Crystal & Space group & Theory & Result \\
\hline
VNa$_{3}$K$_{3}$Br$_{8}$ & R$\bar{3}$m & r²SCAN+U+rVV10 & spontaneous magnetization 0.076 T \\
UGaF$_{6}$ & Fm$\bar{3}$m & r²SCAN+U shifted to the HSE06 gap & refractive index in the long-wavelength limit 1.55; clamped-ion dielectric permittivity ε(∞) 2.41; refractive index at 589 nm 1.61; Abbe number (ν$_{d}$) 12; direct absorption edge (α = 1 μm⁻¹) 3.61 eV; calculated offset of the absorption onset above the band gap 0.09 eV \\